Simulation summary

RhClI$_{2}$ (C2/m), freestanding sheet, N = 2 layers | HSE06+D3 | avg. NN distance r$_{NN}$ 2.501 Å | out-of-plane distance between the outermost atoms 9.609 Å | mean interlayer distance 6.625 Å
cherepanovite (RhAs), (100) surface plane, 5.6 Å slab | r2SCAN | avg. NN distance r$_{NN}$ 2.399 Å | separation of the film's two opposite outermost atomic planes 4.987 Å | smallest interatomic separation 2.396 Å
TaCrN (P31m), substitutional C impurity at the N site (CN) (site 2 of 2), substituted fraction x = 1/9 | r2SCAN | energy of substitution 0.9 eV
Hf2CuGe2 (C2/m), (010) surface, 7.6 Å film | SG4 (remark: doubtful: it includes the strain energy of another functional's geometry) | surface energy 2.2 J/m^2
TaRuAu (110) surface (I4mm), 4.7 Å slab | WC | E$_{vac}$ − E$_{F}$ 4.9 eV
TiRuFeAl (F-43m) | r2SCAN | average volume per atom 13 Å³ per atom
Bi$_{3}$S$_{4}$ (R-3m) | r2SCAN+D3(BJ) | average volume per atom 26 Å³ per atom
GaAl$_{4}$P$_{2}$As$_{3}$ (11-20) surface (R3m), 5.9 Å slab | LDA (remark: doubtful: it includes the strain energy of another functional's geometry) | surface energy 1.0 J/m^2
KAgSe (P4/nmm), substitutional Pb impurity at the Ag site (PbAg), substituted fraction x = 1/8 | PET-OMAD-S (machine-learned potential) | energy of substitution 0.5 eV
NaMoF6 (Fm-3m), (001) surface, 4.2 Å film | r2SCAN | surface energy 0.1 J/m^2
Ba$_{2}$Pt$_{4}$Ga$_{3}$Sn (P-4m2), neutral He interstitial ($\mathrm{He_{i}}$), 30-atom supercell | OFR2 | DOS within ~0.4 eV of E$_{F}$ 0.469 states/eV per atom
Ba$_{2}$Ag$_{4}$Sn$_{3}$Ge (Amm2) | PBEsol | B$_{0}$ 61 GPa